Computed values

- ZnCd4Te5 in I-4: r²SCAN+rVV10 hydrogenic donor binding energy 12.1 meV, donor Bohr radius 56.5 Å, static relative permittivity εr screening a point charge 10.5